Calculated properties

Crystal & Space group & Case & Theory & Remark & Calculated energy band gap [eV] & measured \\
\hline
Br2 I4 Nb1 Rb2 & C2/m & - & DFT-HSE06 & doubtful: a missing or small moment may come from starting with too little spin, or none & 0.00 & - \\
La2Ni2Sn & P4/mbm & - & DFT-HSE06 & - & 0.00 & - \\
Cr3C2 & Cmcm & (110) surface, 5.3 Å film & DFT-HSE06 & - & 0.00 & bulk Cr3C2 (Pnma): band gap 0 eV (metallic, no gap) \\
Co4 Ge4 Nb1 Ti2 & Immm & - & DFT-PBEsol & - & 0.00 & - \\
Rh1 Ti1 & - & (001) thin film, thickness ~8 Å, Ir replacing the outermost Rh atoms & DFT-PBEsol & - & 0.00 & - \\
Pd2 Pt8 Rh1(100) & C2/m & film thickness 20.3 Å & DFT-PBEsol & - & 0.00 & - \\
Al1 C2 Nb4 Si1(11-20) & P-6m2 & film thickness 6.3 Å & DFT-HSE06 & - & 0.00 & - \\
calcium tungsten oxide & P2/c & - & DFT-HSE06 & - & 5.07 & - \\
Nb1 Pt8(001) & I4/mmm & film thickness 3.9 Å & r2SCAN+SOC & - & 0.00 & - \\
ordered In0.2Al0.8As0.2Sb0.8 & R3m & - & MS1 & - & 0.30 & - \\
Co2 Fe1 & I4/mcm & - & DFT-PBEsol & - & 0.00 & - \\
Ag2 Pt1 & - & (10-11) thin film, film thickness ~11 Å, {511}-oriented with respect to the parent cubic axes, Cu in place of the outermost Ag & DFT (LDA) & - & 0.00 & - \\
InGa3Al4Sb4As4 & P1 & - & B1WC & - & 0.88 & - \\
Ba2YO3F & P4/nmm & (100) surface, 6.5 Å film & DFT-HSE06 & - & 3.38 & - \\
Be2 Na1 P3 Zn2 & C2/m & - & DFT-HSE06 & - & 0.71 & - \\
Ni1 Si2 Sr1 & - & (11-20) thin film, thickness ≈ 10 Å, indices referred to the ordered cell, Pt substituted for the outermost Ni & DFT-HSE06 & - & 0.00 & - \\
O4 Ta1 Zr1(001) & P2_1/c & film thickness 7.9 Å & DFT-HSE06 & - & 0.00 & - \\
Ag1 Zn1 Zr4(110) & P4/mmm & film thickness 6.9 Å & DFT-r2SCAN & - & 0.00 & - \\
Al7 Zn2(10-10) & P-31m & film thickness 8.5 Å & HISS & - & 0.00 & - \\
Co1 Fe1 Ni3(110) & I4mm & film thickness 5.2 Å & DFT-HSE06 & - & 0.00 & - \\
Ca1 O8 Ti2 W1(100) & C2/m & film thickness 10.5 Å & DFT-HSE06 & - & 3.22 & - \\
CdSbSe2I & C2/m & - & DFT-HSE06 & - & 1.75 & - \\
Ni5 Pd1(10-10) & P-3m1 & film thickness 4.4 Å & PBEsol+DMFT & - & 0.00 & - \\
Co5 Cu2 & Immm & - & AM05 & - & 0.00 & - \\
ordered Sn0.25Ge0.75(110) & Pmm2 & H-capped slab of thickness 7.1 Å & DFT-HSE06 & - & 2.02 & - \\
TiW4 & I4/m & (101) surface, 8.6 Å film & DFT-HSE06 & - & 0.00 & - \\
Au5 Ga2 Ge2 & C2/m & - & DFT-HSE06 & - & 0.00 & - \\
Ag1 B1 S2 & - & (100) thin film, thickness ≈ 13 Å, indices referred to the ordered cell, Te substituted for the outermost S & DFT-PBEsol & - & 1.06 & - \\
ordered W0.6Mo0.4SSe & Cm & isolated sheet, 2 monolayers & HISS & - & 1.79 & - \\
CoPtNi2 & I-4m2 & (100) surface, 7.2 Å film & DFT-HSE06 & - & 0.00 & - \\
Ag1 Br3 Cl3 Cs2 Pb1 & Fmm2 & - & DFT-PBEsol & - & 0.00 & - \\
S4 Sb6 Te5 & Cm & isolated sheet, 2 monolayers & rVV10 & - & 0.43 & - \\